First-principles data

## carborundum (SiC) in P63mc, no. 186, under +3.6% of biaxial strain in the (0001) plane
GGA-PBE results
theoretical maximum gap around the Fermi energy: 1.941 eV
theoretical energy gap between occupied and unoccupied states: 1.941 eV
experimental value: unstrained SiC (4H, P63mc): band gap 3.26 eV (below 5 K)

## caesium triiodide (CsI3) in Pnma, no. 62, (0 1 0)-oriented surface, 17.0 Å film
GGA-PBEsol results
electron affinity (EA): 3.84 eV